DFT results

r²SCAN predicts that Cr$_{2}$FeIr$_{6}$ (space group Fmmm, #69) has a Cr 3d projected DOS at the Fermi level (states/eV per Cr atom) of 0.53, a Fe 3d projected DOS at the Fermi level (states/eV per Fe atom) of 0.54 and an Ir 5d projected DOS at the Fermi level (states/eV per Ir atom) of 0.75.